Compound; Symmetry; Case; Functional; Result
Ti2CN; I4_1/amd; Ti-vacancy-assisted migration of Ti-site Cr, an ordered alloy; RPBE on r²SCAN geometries; m_Cr at the TS 1.16 Bohr magnetons
NiSi; Pnma; one excess Cr atom, having taken the site of one Ni, which it pushed off; optB86b-vdW on r²SCAN geometries; μ(Cr) 0.68 Bohr magnetons
AlTi2N; P6_3/mmc; interstitial Cr diffusion; optB86b-vdW on r²SCAN geometries; magnetic moment of the chromium atom in the minimum-energy configuration 1.45 Bohr magnetons
ZrN; Fm-3m; chromium on a zirconium site at a coherent twin boundary on (111) passing through the cation plane; r2SCAN meta-GGA; "μ(Cr) at the nearest site to the fault plane 2.86 Bohr magnetons; local magnetic moment on Cr in the bulk-like region away from the fault 2.58 Bohr magnetons"
MoC; P-6m2; Cr diffusion by exchange with a vacancy, on Mo's site, paired with a vacancy of Mo; optB86b-vdW on r²SCAN geometries; m_Cr at the TS 0 Bohr magnetons